DFT results

## CuTl5Se8 (space group P-42m)
PET-MAD-S 1.6 (machine-learned potential) results
E_form: -0.3 eV atom⁻¹

## Al₃Ga₂YN₆ (space group Cm)
DFT-PBEsol results
remark: doubtful: it includes the strain energy of another functional's geometry
E_form: -1.1 eV atom⁻¹

## HgSnS2 (space group P-6m2)
rev-vdW-DF2 results
E_form: -0.1 eV atom⁻¹

## NbMnBi₃O₉ (space group P2₁)
PBE+U results
E_form: -2.1 eV atom⁻¹

## BaFe₂PBi (space group I4mm)
DFT-PBEsol results
E_form: -0.4 eV atom⁻¹

## ZrTa₃C₄ (space group Cmmm)
MS2 results
E_form: -0.7 eV atom⁻¹

## tin(II) iodide (space group R3̄m)
rVV10 results
E_form: -0.9 eV atom⁻¹
measured: SnI2 (C2/m): formation enthalpy = -143.5 kJ/mol, or -0.4958 eV/atom (298 K)

## Hg₄SeTe₃ (space group P4̄3m)
SevenNet-0+D3(BJ) (machine-learned potential) results
E_form: -0.1 eV atom⁻¹

## BiRbTe₂ (space group P6₃/mmc)
DFT-PBE results
remark: doubtful: it includes the strain energy of another functional's geometry
E_form: -0.6 eV atom⁻¹

## Ta2CS (space group R-3m)
DFT-PBE results
remark: doubtful: it includes the strain energy of another functional's geometry
E_form: -0.7 eV atom⁻¹

## cesium strontium fluoride (space group Pm3̄m)
PET-MAD-S 1.6 (machine-learned potential) results
E_form: -3.7 eV atom⁻¹

## titanium disulfide, 2D form
DFT-PBE results
E_form: -1.3 eV atom⁻¹

## Sr₂Rb₂Cl₃I₃ (space group Pmmm)
DFT-PBE results
E_form: -2.0 eV atom⁻¹

## cubic perovskite yttrium orthoaluminate
DFT (LDA) results
remark: doubtful: it includes the strain energy of another functional's geometry
E_form: -3.6 eV atom⁻¹
measured: YAlO3 (perovskite, Pnma): formation enthalpy = -3.7589 eV/atom (298 K)

## PdIrSi₂ (space group P2₁/m)
rVV10 results
remark: doubtful: it includes the strain energy of another functional's geometry
E_form: -0.5 eV atom⁻¹

## nevskite (bismuth monoselenide)
PBE+D3(BJ) results
E_form: -0.3 eV atom⁻¹
measured: formation enthalpy = -48.1 kJ/mol (298.15 K, direct synthesis calorimetry)

## Bi₄Cu₂CaSr (space group P4mm)
rSCAN results
remark: doubtful: it includes the strain energy of another functional's geometry
E_form: -0.4 eV atom⁻¹

## Mo₂WC₃ (space group P6̄m2)
DFT-PBE results
E_form: -0.2 eV atom⁻¹

## V₃HfO₈ (space group C2/m)
DFT-PBEsol results
remark: doubtful
E_form: -2.7 eV atom⁻¹

## AlB₅N₅P (space group P3m1)
PET-MAD-S 1.6 (machine-learned potential) results
remark: doubtful: it includes the strain energy of another functional's geometry
E_form: -0.6 eV atom⁻¹

## Sn₃SSe₅ (space group P3m1)
DFT-PBE results
remark: doubtful: it includes the strain energy of another functional's geometry
E_form: -0.3 eV atom⁻¹

## NiCo₂PtSi₈ (space group R3m)
PET-OMat-S (machine-learned potential) results
E_form: -0.4 eV atom⁻¹

## AlNiZr (space group P6̄2m)
WC results
remark: doubtful: it includes the strain energy of another functional's geometry
E_form: -0.7 eV atom⁻¹

## Mo₂MnNaO₈ (space group C2/c)
PBE+U results
E_form: -2.1 eV atom⁻¹

## MoWN₂F₂ (space group P6̄m2)
DFT (LDA) results
remark: doubtful: it includes the strain energy of another functional's geometry
E_form: -0.5 eV atom⁻¹

## AlB2-type TaB2 (space group P6/mmm)
MS2 results
remark: doubtful: it includes the strain energy of another functional's geometry
E_form: -0.6 eV atom⁻¹
measured: formation enthalpy = -50 kcal/mol (298 K)

## PtW (space group Pmma)
SevenNet-l3i5 (machine-learned potential) results
E_form: -0.3 eV atom⁻¹

## beta-indium(III) selenide
PBE+D3 results
E_form: -0.5 eV atom⁻¹
measured: In2Se3 (phase not stated): formation enthalpy = -345.6 kJ/mol, or -0.7164 eV/atom (298 K)

## Sc₄Y₃N₇ (space group R3̄m), R3̄m atomic arrangement with 14% mixed pairs
TPSS results
remark: doubtful: it includes the strain energy of another functional's geometry
E_form: -1.9 eV atom⁻¹

## Co₅Ir₅Ru₂ (space group P3m1)
DFT-PBEsol results
E_form: 0.1 eV atom⁻¹

## BiCuS₂ (space group Amm2)
DFT-PBE results
remark: doubtful: it includes the strain energy of another functional's geometry
E_form: -0.1 eV atom⁻¹
measured: BiCuS2 (Pnma): formation enthalpy = -138.2 kJ/mol (298 K, EMF)

## AgRe₂ (space group Cmmm)
DFT-PBE results
E_form: 0.6 eV atom⁻¹